crystal  symmetry  system  method  remark  result
Ca₃CuIn₃Si₂  P6̄2m  (101̄0) surface, 18.7 Å film  DFT (PBEsol)  -  average DOS within approximately ±0.2 eV of the Fermi level 0.334 states/eV per atom
Cd₃Zn₃S₄Te₂  Cm  neutral Cd vacancy (V(Cd)) (site 3 of 3), 36-atom cell, from the pure elements  WC  doubtful: it includes the strain energy of another functional's geometry  formation energy 2.9 eV
Hf₄VC₅  -  slab model of the (001) surface, about 11 Å thick ({100} on the underlying cubic axes)  rev-vdW-DF2  -  work function 4.2 eV
La₂Cu₂O₅  Pbam  W-on-La substitution (W(La)), 1 in 8  r2SCAN+SOC  doubtful: it includes the strain energy of another functional's geometry  substitution energy E_sub 4.0 eV
Li₂TlAlSe₄  I4̄  neutral Li vacancy (V(Li)) (site 1 of 2), 32-atom cell, from the pure elements  DFT (PBEsol)  -  formation energy 3.3 eV
In₂SnS  I4̄2d  (110) surface, 6.6 Å film  r2SCAN meta-GGA  -  average distance from each atom to its closest neighbor 2.660 Å; separation of the film's two opposite outermost atomic planes 6.056 Å; shortest interatomic contact 2.566 Å
MgScZrIr  F4̄3m  (110) surface, 18.8 Å film  r2SCAN+D3(BJ)-ATM  doubtful: the cells may differ in a second way, such as a distortion that only some of them made, so their differences needn't come from the stated change  work function 3.1 eV
Ga3As2Sb  Cmc21  (110) surface, 8.1 Å film  HISS+SOC  -  ionization potential 5.5 eV